DFT results

[HSE06//r2SCAN+rVV10] H-saturated 4H-SiC(0001̄) (one H on each topmost C) after 3.1 HF/nm² of adsorption, 0.98 nm² cell (remark: a rebuilt layer, which a real surface needn't reach; on the hexagonally stacked one of this polytype's two terraces; r2SCAN+rVV10 missed its lab check on level shifts): change in the vacuum level from the unmodified surface, with potentials aligned deep in the slab = 0.88 eV
[r2SCAN+rVV10] adsorbate-free Ta(110), surface Ta atom (bonded to 10 Ta, and to 2 C of the adsorbate; 0.1 Å above the adsorbate-free surface's top heavy atom; one of 3 alike) beside the adsorbed product of the step RuCp2 → Ru(C5H5)* + C5H5*, coverage 0.81 per nm² (remark: the product may have lower forms): length of the shortest tantalum–tantalum bond = 2.79 Å, maximum Ta–Ta bond length = 3.42 Å, closest Ta–C contact distance to the adsorbate = 2.35 Å, maximum bond length r_max(Ta–C_ads) = 2.43 Å
[PBEsol on r2SCAN+rVV10 geometries] freestanding (1̄11)-oriented monoclinic ZrO₂ (P21/c) thin film with a thickness of 6 cation layers, bare, doped with 2 Nd for Zr and 1 O vacancy per 44 Å² cell, dopants in the outermost cation layer (remark: not checked against measurements): solution energy of neodymium for host + hexagonal Nd₂O₃ → Nd-doped host + monoclinic ZrO₂ = -0.455 eV per Nd, doping-induced shift of the dopant-side vacuum level relative to the far-side vacuum level = -1.25 eV
[r²SCAN] hydrogen interstitial (H_i) in a-Al-Sn-Zn-O with Al:Sn:Zn = 1:2:4, charge +1, as a hydroxyl whose O is bonded to Zn at 2.04 Å, Sn at 2.25 Å, Sn at 2.45 Å, with the next O 1.87 Å from H (remark: a learned potential made the glass; this method's wavenumbers just missed their lab check): harmonic wavenumber of the O–H stretching mode = 3318 cm-1, O–H distance = 0.986 Å, net Bader charge of H = 0.60 e
[rev-vdW-DF2//r2SCAN+rVV10] fluorinated α-Al₂O₃ (0001) surface with an F coverage of 10.2 nm⁻², reaction Al(CF3COO)* + 2 F* → Al vacancy + AlF2(CF3COO)(g) at a top Al atom (originally bonded to 3 F and 3 O), in a rebuilt form of the surface, 1.37 nm² cell (remark: not checked against measurements; the surface has many rebuilt forms, and lower ones may exist): energy required for desorption of the etch product = 4.78 eV
[PBEsol ΔSCF on r2SCAN+rVV10 geometries] (001)-oriented anatase TiO₂ after surface hydroxylation (4.7 × 10¹⁴ terminal OH groups/cm²), C atom (in C11H24N3Zr; bonded to 3 H and N; one of 6 alike) of reacted ZrCp(NMe2)3 (turned into C11H24N3Zr (with H from the slab, on O)), coverage 0.78 per nm² (remark: not checked against measurements; the real surface's full reconstruction is left out; other products may be lower): C 1s CLS w.r.t. C coordinated to 3 H and 1 N in the free CpZr(NMe2)3 molecule = -0.17 eV
[r²SCAN] vanadium disilicide in #180, interstitial Br (Brᵢ) diffusion, at rest Br takes a site of Si and pushes that atom out, at the highest saddle for diffusion in three dimensions, Br next to 2 V and 6 Si, host Si displaced off the lattice sites: closest Br-V contact = 2.21 Å, closest Br-Si contact = 2.26 Å, distance from Br to the nearest ideal Si lattice site (vacant) = 1.54 Å, bromine hopping distance = 1.10 Å
[r2SCAN+rVV10] bare Ir(111), C atom (in CH3; bonded to 3 H, and to Ir of the surface) of the adsorbed product of the step OMe* → O* + CH3* (earlier: OMe is adsorbed alone), coverage 0.98 per nm² (remark: the product may have lower forms): interatomic distance between bonded C and H atoms = 1.09 Å, bond length between adsorbate C and surface Ir = 2.11 Å, Δz above the uppermost heavy atom of the adsorbate-free surface = 2.2 Å
[HSE] wurtzite AlN in P63mc, Ca on Al's site next to Si on Al's site, in its lowest form at each charge (remark: not checked against measurements): ΔE^f (q = +1, EF = Ev, hydrostatic, ΔV/V0 = -1.5%) = 168 meV, ΔE^f (q = +1, EF = Ev, hydrostatic, ΔV/V0 = +1.5%) = -166 meV, formation enthalpy change of the defect in charge state +1 with -2% equibiaxial strain in the (001) plane, Fermi energy at the valence-band edge = 217 meV, formation enthalpy change of the defect in charge state +1 with +2% equibiaxial strain in the (001) plane, Fermi energy at the valence-band edge = -240 meV, formation energy at -1% strain under [100] uniaxial stress relative to the unstrained crystal, charge state +1, energetically most favourable orientation, Fermi level at the valence band maximum = 20 meV, formation energy at +1% strain under [100] uniaxial stress relative to the unstrained crystal, charge state +1, energetically most favourable orientation, Fermi level at the valence band maximum = -66 meV
[ωB97M-V//ωB97X-D3(BJ)] gaseous Zr(OMe)4(PH3), name: tetramethoxo(phosphine)zirconium: negative of the cation's reorganisation energy from the neutral geometry (cation fragments into a loose complex) = -1.75 eV
[HSE06 (relaxed in HSE06)] Cl-doped amorphous In-Zn-O (one Cl_O, In:Zn = 2:1), at an O site originally bonded to Zn at 1.87 Å, In at 2.04 Å, Zn at 2.05 Å, Fermi level at the conduction band minimum, against ½Cl2 and ½O2 (remark: a learned potential made the glass; not checked against measurements; one site in one model; includes a lasting rearrangement of the glass): E_f (q = +1) = 0.12 eV
[optB88-vdW//rev-vdW-DF2] SiH₃N(CH₃)₂ on nickel-terminated δ-Ni₂Si(100) (axes b < a < c) with a pre-existing N(CH₃)₂ coverage of 3.8 per nm², 1.05 nm² cell (remark: a rough estimate, and no saddle; the path's top lies elsewhere): adlayer penetration energy, referenced to the gas-phase molecule = 0.34 eV
[ωB97M-V//ωB97X-D3(BJ)] the gas-phase protolysis MoO2Br2 + CH3CH2OH → MoO2(CH3CH2O)Br + HBr: Eckart tunneling correction factor for the highest transition state at 100 °C = 1.4, Eckart tunneling correction factor for the highest transition state at 200 °C = 1.2, Eckart tunneling correction factor for the highest transition state at 300 °C = 1.1, Eckart tunneling correction factor for the highest transition state at 400 °C = 1.1
[r²SCAN] trimolybdenum silicide in #223, interstitial Ag (Agᵢ) diffusion: QTAIM (Bader) net atomic charge of Ag at the saddle point = -1.03 e, transition-state silver magnetic moment = 0 μ_B, relaxation volume at the saddle point = 26.2 Å^3, minimum Ag-Si distance at the transition state = 2.08 Å, minimum Ag-Mo distance at the transition state = 2.48 Å
[RPBE] Ag impurity at the Ru(0001)/Ti(0001) CSL interface, one solute atom per 1.01 nm², matched at 16:13 surface cells, rotated by 13.9°, Ti strained by 2.2% and 2.2% (remark: the same calculation in r2SCAN missed its lab check; an idealized interface, with no sites tried inside the Ti; a lower structure may exist; the conductor would break within itself first): Rice-Wang ΔW_sep per solute, solute retained on the cleaved Ru surface (< 0 embrittling) = -1.36 eV
[TASK on r2SCAN geometries] cubic BN (F-43m) doped with Zn on 6.25% of the B sites (5.3×10²¹ cm⁻³), periodic array of neutral dopants, at the undoped r2SCAN lattice, no spin-orbit coupling (remark: not checked against measurements; its carriers are neither clearly free nor bound; the valence band edge is ill-defined): calculated mean energy of the in-gap impurity band above the valence band maximum = 0.13 eV, calculated lower edge of the in-gap impurity band relative to the VBM = -0.24 eV, calculated in-gap impurity band maximum above the valence band edge = 0.52 eV, filling fraction of the dopant-induced band in the gap = 60 %, Zn contribution to the impurity band in the band gap = 18 %, weight of the in-gap impurity band on the neighbors of Zn = 41 %
[RPBE] regular Si-O bond near the interface of SiO₂-covered polar Al₀.₂₅Ga₀.₇₅N faces, 1.4 Å into the amorphous SiO2 from interface 2, the N face, (000-1), of Al0.25Ga0.75N against SiO2, total charge 0, reaction: Si-O + H2 → Si-H + H-O (remark: one path at one site in one model; the bonds that change differ from those named; the reactants have a lower arrangement; not checked against measurements): EIS relative to neutral site + H₂(g) = 0.26 eV
[RPBE//rev-vdW-DF2] SiHCl₂_ad on the CoSi(100) facet terminated by both Co and Si and already bearing CH₂CHCH₂ at a surface density of 3.4 nm⁻², 1.17 nm² cell (remark: the same calculation in rev-vdW-DF2 missed its lab check on clean surfaces; the layer rearranges into a higher form than its reference, and a lower one may exist): formation energy referenced to gas-phase HCl, SiH₄ and H₂ = -0.61 eV, adsorption energy penalty vs. the clean surface (positive = weaker binding) = 1.40 eV
[PBE0-D3(BJ) on r2SCAN+rVV10 geometries] La₂O₃ in non-crystalline form, reaction La-O + NH3 → La-NH2 + H-O of one molecule with one La-O bond, at one 2.34 Å bond picked as typical, with the attacked La bonded to 7 O, and the leaving O to 4 La at angles of 96°, 102° and 102° to the bond (remark: barely checked against measurements; a learned potential made the glass; other bonds change too; probably about 0.2 eV too low, to judge by coupled cluster on molecules; the search is unsure in glasses with a metal; the attacked bond doesn't fully break; a higher saddle may lie on the way): reaction barrier measured from the free molecule and the empty glass = 1.17 eV
[r2SCAN on PBEsol geometries] RuAl in Pm-3m, randomly placed Sn atoms on Al sites, 6.1 per 100 lattice sites, or 12% of the Al sites: density of states at the Fermi level = 0.73 states/(eV atom)
[transition-state theory on r2SCAN+rVV10] a single P adatom on W(110) (remark: this method missed its lab check on barriers): hop frequency per pathway in the easiest direction at 25 °C = 0.0010 s⁻¹, hop frequency per pathway in the easiest direction at 100 °C = 1.4 s⁻¹, hop frequency per pathway in the easiest direction at 250 °C = 5300 s⁻¹, hop frequency per pathway in the easiest direction at 400 °C = 510000 s⁻¹
[r2SCAN+rVV10] RuCp2 adsorbed on bare C54-TiSi2(001), coverage 0.64 per nm², intact (remark: partly dissociated, with a bond stretched by over 18%; the thin slab distorts; the surface is metastable, as it has a lower form; a bond of the surface opens): net Bader charge of the adsorbate = -2.27 e, change in surface work function due to the adsorbate = -0.09 eV
[RPBE on r2SCAN geometries] ScAl in #221, Cd diffusing by the vacancy mechanism, on Al's site, paired with a vacancy of Al (remark: not checked against measurements): Eb(solute–vacancy), with Eb > 0 for attraction = 0.02 eV
[r2SCAN+rVV10] a bilayer of GaSe-type GaInS2 (S-In-Ga-S from the bottom) on SnS2 sliding from AbC AccA to AbC BaaB stacking, sites lettered from the bottom, anions in capitals, strained to a common lattice (remark: not checked against measurements): lattice parameter = 3.682 Å, in-plane strain εxx = εyy of the SnS₂ layer = 0.74 %, biaxial strain of the GaSe-type GaInS2 (S-In-Ga-S from the bottom) layer = -0.74 %, magnitude of the electrostatic potential step across a lone GaSe-type GaInS2 layer on this lattice = 0.437 V, change in the potential step ΔV = V(vacuum above) − V(vacuum below) = -22.7 mV, 2D ferroelectric polarization (half the magnitude of the out-of-plane dipole change per area on switching) = 0.101 pC/m